Calculated properties

- vacancy-ordered double perovskite Rb2TeBr6 (Fm-3m, cubic): r2SCAN E_f -1.18 eV/atom
- B1 LuN: rVV10 E_f -1.87 eV/atom; vs measured: formation enthalpy = -72.2 kcal/mol (NaCl type)
- cubic PrH2: HSE06+D3 E_f -0.76 eV/atom; vs measured: formation enthalpy = -200 kJ/mol, or -0.691 eV/atom (single crystal, 298 K)
- BeTe (F-43m): r2SCANh E_f -0.50 eV/atom
- SrGe2 (P-3m1): rev-vdW-DF2 E_f -0.56 eV/atom
- LiCaAlF6 (P-31c): MS2 E_f -3.58 eV/atom
- Fe2P-type Pd2Ge: PBEsol E_f -0.58 eV/atom
- ferberite (FeWO4) (P2/c, monoclinic): PBE E_f -1.77 eV/atom; vs measured: formation enthalpy = -1184 kJ/mol (298 K)
- tetragonal Ba3Zr2S7 (P42/mnm, tetragonal): PBE+D3 E_f -1.98 eV/atom
- ilmenite NaBiO3 (R-3, rhombohedral): r2SCANh E_f -1.24 eV/atom
- LaRhO3 (Pnma): BEEF-vdW E_f -2.15 eV/atom
- V4O7 (P-1): revTPSS E_f -2.37 eV/atom; vs measured: formation enthalpy = -631 kcal/mol, or -2.49 eV/atom (298 K)
- BaMn2Sb2 (I4/mmm): r2SCAN+rVV10 E_f -0.74 eV/atom
- orthorhombic CsLu7Se11 (Cmce, orthorhombic): MS2 E_f -1.88 eV/atom
- orthorhombic Bi6Cu3S10I (Pnma, orthorhombic): r2SCAN+rVV10 E_f -0.40 eV/atom
- α-GeSe (Pnma, orthorhombic): SCAN E_f -0.18 eV/atom; vs measured: formation enthalpy = -50.3 kJ/mol, or -0.26066 eV/atom (298.15 K)